compound  symmetry  functional  volume [Å3/atom]
FeCo6Pt  P4/mmm  EAM (force field)  11.5